Computed values

Formula; Space group; Case; Functional; Result
SrLaAg2As2; P-3m1; -; DFT-PBEsol; K0 67 GPa
ZrMoCN; P-6; -; r2SCAN+SOC; calculated energy band gap 0.0 eV
MoCl6; P-31m; P = 1.5 GPa; PBEsol+DMFT; "long-time d-shell moment in the paramagnet (maximum over sites) 0.000 Bohr magnetons; highest instantaneous on-site magnetic moment of the d electrons 1.700 Bohr magnetons"
ZrCuSiAs-type CeCuOSe; P4/nmm; in the CeCuOTe lattice; DFT-PBEsol; total magnetic moment per atom 0.2 μ_B/atom
MgZnSe2; R3m; at 1.5 GPa; DFT-r2SCAN; calculated direct gap Eg,dir 2.337 eV
Li2CaSiS4; I-42m; -; PET-MAD-S 1.6 (machine-learned potential); average volume per atom 19 Å3/atom
Sc2Ru4ZnGa; P4/mmm; -; DFT-HSE06; near-Fermi-level density of states (DOS, window half-width ≈ 0.2 eV) 0.748 states/eV per atom
BaRh2GaAs; I4mm; -; HISS+SOC; average volume per atom 21 Å3/atom